twofold-coordinated O with a dangling bond (bonded to two Hf) near the a-HfO2/monolayer-WS2 interface, 1.5 Å from interface 2 on the amorphous HfO2 side
functional: r2SCAN+rVV10
remark: one site in one model; one charge is only metastable; the same calculation in HSE06 missed its lab check
thermodynamic charge transition level ε(0/-1) relative to the valence band maximum of monolayer WS2: -0.15 eV